Computed values

We ran PBEsol on Ti substituting for Mn in YMn6Sn6 (P6/mmm) (1 in 18) (remark: doubtful) and found that its substitutional energy is -0.65 eV. When the Zn_Ge defect (4-fold site) in Ti2IrGe2 (C2/m, no. 12) (1 in every 12 substituted) is calculated with r2SCAN, the substitutional energy is 0.38 eV. We ran PET-OMat-S (machine-learned potential) on the Y_Mo defect in A15 Mo3Sn (Pm-3n, no. 223) (1 in every 24 substituted) and found that its substitutional energy is 0.55 eV. When the O_S defect in AuGaS2 (R-3m, no. 166) (1 in every 14 substituted) is calculated with HSE06, the substitutional energy is -0.58 eV. When a vanadium dopant on a Mo site in W2TiMoS8 (P3m1, no. 156) (1 in every 4 substituted) is calculated with rVV10, the substitutional energy is 0.02 eV. When Zn substituting for Ga (site 2 of 2) in Ga4Al3As7 (P1) (1 in 8) is calculated with rev-vdW-DF2 (remark: doubtful: it includes the strain energy of another functional's geometry), the substitutional energy is 0.73 eV. When the Pb_Pd defect in TaPd (P4/nmm, no. 129) (1 in every 16 substituted) is calculated with SevenNet-l3i5 (machine-learned potential), the substitutional energy is 2.40 eV. We ran r2SCAN+D3(BJ)+SOC on the Te_Se defect in Ga2SSe2 (Imm2, no. 44) (1 in every 18 substituted) (remark: doubtful: it includes the strain energy of another functional's geometry) and found that its substitutional energy is 0.71 eV.